First-principles data

Crystal & Symmetry & System & Functional & Remark & Result \\
\hline
HfZr3N4 & Cmmm & - & r²SCAN & - & density of electronic states g(E) within roughly 0.2 eV on either side of the Fermi level 0.325 states/eV per atom \\
HgGa2 & I4/mcm & on the lattice of AuGa2 & r²SCAN & - & density of electronic states g(E) within roughly 0.2 eV on either side of the Fermi level 0.351 states/eV per atom \\
α-AuO2F6 & - & at p = 4.5 GPa & vdW-DF-C09 & doubtful: the average over energy may be far from the value at the Fermi level itself, and can even change the other way & density of electronic states g(E) within roughly 0.2 eV on either side of the Fermi level 0.774 states/eV per atom \\
In2Ca2AsSb & P4mm & on the lattice of Hg2Ca2AsSb & r²SCAN & - & density of electronic states g(E) within roughly 0.2 eV on either side of the Fermi level 0.544 states/eV per atom \\
Co2HfSi2 & #139 & at p = 4 GPa & GGA-PBEsol & - & density of electronic states g(E) within roughly 0.2 eV on either side of the Fermi level 0.486 states/eV per atom \\
MnFeGe4 & #97 & +1% biaxial strain parallel to (100) & PW91 & - & density of electronic states g(E) within roughly 0.2 eV on either side of the Fermi level 0.557 states/eV per atom \\
MnFe3 & #12 & at p = 2 GPa & r²SCAN & - & density of electronic states g(E) within roughly 0.2 eV on either side of the Fermi level 0.793 states/eV per atom; mean Fermi velocity ⟨v_F⟩ 3.516 10⁵ m/s; spin polarization ratio near the Fermi energy -52.92 %; maximum site-projected spin moment 3.147 μB \\
Ti2TaW3 & #156 & (0001)-plane biaxial strain: +1.6%, cell clamped out of plane & r²SCAN & - & density of electronic states g(E) within roughly 0.2 eV on either side of the Fermi level 1.001 states/eV per atom; energy difference ΔE with respect to the unstrained lattice 12.22 meV atom⁻¹; average in-plane normal stress (+ tensile, − compressive) 7.556 GPa \\
HfNbO4 & #115 & at p = 10 GPa & r²SCAN & - & density of electronic states g(E) within roughly 0.2 eV on either side of the Fermi level 0.655 states/eV per atom \\
Cu2PbTiO4 & #119 & at p = 5 GPa & GGA-PBEsol & doubtful & density of electronic states g(E) within roughly 0.2 eV on either side of the Fermi level 0.279 states/eV per atom \\
1T-TaSe2 & - & -2% biaxial strain parallel to (0001) & optB88-vdW & - & density of electronic states g(E) within roughly 0.2 eV on either side of the Fermi level 0.527 states/eV per atom; mean Fermi velocity ⟨v_F⟩ 5.124 10⁵ m/s; energy difference ΔE with respect to the unstrained lattice 7.865 meV atom⁻¹; average in-plane normal stress (+ tensile, − compressive) -3.038 GPa \\
CaAl2Si2 & #164 & +3% biaxial strain parallel to (0001) & GGA-PBEsol & - & density of electronic states g(E) within roughly 0.2 eV on either side of the Fermi level 0.188 states/eV per atom; energy difference ΔE with respect to the unstrained lattice 17.90 meV atom⁻¹; average in-plane normal stress (+ tensile, − compressive) 4.284 GPa \\
B2 VRu & #221 & - & r²SCAN & - & density of electronic states g(E) within roughly 0.2 eV on either side of the Fermi level 1.496 states/eV per atom; mean Fermi velocity ⟨v_F⟩ 3.217 10⁵ m/s; Voigt–Reuss–Hill shear modulus 89.49 GPa; isotropic Young's modulus in the Voigt–Reuss–Hill (VRH) scheme 242.2 GPa; C11 370.7 GPa; C12 226.3 GPa \\
TaPt2Se6 & #12 & - & r2SCAN+D3(BJ) & - & density of electronic states g(E) within roughly 0.2 eV on either side of the Fermi level 0.457 states/eV per atom \\
Co2Au3In3 & #156 & uniaxially strained by -1.5% along [0001] & r2SCAN+rVV10 & - & density of electronic states g(E) within roughly 0.2 eV on either side of the Fermi level 0.508 states/eV per atom; spin polarization ratio near the Fermi energy -24.79 %; maximum site-projected spin moment 2.051 μB \\
CuSn4AuBi4 & #5 & - & GGA-PBE & - & density of electronic states g(E) within roughly 0.2 eV on either side of the Fermi level 0.517 states/eV per atom \\
beta-TiBr3 & P63/mcm & +3.6% biaxial strain in the (0001) plane, other dimensions held & DFT-LDA & doubtful & density of electronic states g(E) within roughly 0.2 eV on either side of the Fermi level 0.608 states/eV per atom; spin polarization ratio near the Fermi energy 44.46 % \\
ZrTi2PtSi4 & #6 & - & WC & - & density of electronic states g(E) within roughly 0.2 eV on either side of the Fermi level 0.577 states/eV per atom \\
TiNiAl4 & #38 & [100]–[001] shear strain: +4.5% & GGA-PBEsol & - & density of electronic states g(E) within roughly 0.2 eV on either side of the Fermi level 0.537 states/eV per atom; energy difference ΔE with respect to the unstrained lattice 8.500 meV atom⁻¹; shearing stress (τ) 4.209 GPa \\
Hg3Ag3P2 & #47 & - & GGA-PBEsol & - & density of electronic states g(E) within roughly 0.2 eV on either side of the Fermi level 0.380 states/eV per atom \\
Ti3Ir3GeSi2 & #174 & +2% biaxial strain parallel to (0001) & DFT-LDA & - & density of electronic states g(E) within roughly 0.2 eV on either side of the Fermi level 0.878 states/eV per atom \\
ordered W0.5Mo0.5PAs & #8 & uniaxially strained by +2% along [001] & GGA-PBEsol & - & density of electronic states g(E) within roughly 0.2 eV on either side of the Fermi level 0.192 states/eV per atom; energy difference ΔE with respect to the unstrained lattice 4.216 meV atom⁻¹; σ (uniaxial, tension positive) 4.345 GPa \\
RhAl3 & #123 & - & GGA-PBE & - & density of electronic states g(E) within roughly 0.2 eV on either side of the Fermi level 0.394 states/eV per atom \\
ordered AgGaSe0.5S0.5Te & - & sheet & PBEsol+D3(BJ) & - & density of electronic states g(E) within roughly 0.2 eV on either side of the Fermi level 0.328 states/eV per atom \\